Calculated properties

When the gas-phase reaction Rh(hfac)(cod) → Rh(cod) + hfac (cod: 1,5-cyclooctadiene, hfac: hexafluoroacetylacetonato) is calculated with PBE0-D3(BJ), the Rh-O distance to the leaving ligand in the reactant is 2.054 Å, the total Wiberg-Mayer bond order to the leaving ligand is 0.63, the Bader charge on the leaving ligand in the reactant is -0.71 e and the electronic dissociation energy to unrelaxed fragments is 508 kJ/mol.